DFT results

Formula, Space group, Method, Mean distance between the tin site and the 6 closest atoms [angstrom]
HfSnO4 (hafnium tin oxide), "P2/c, no. 13", r²SCAN, 2.070
Sn4S2SeTe, Cm, PBEsol, 2.974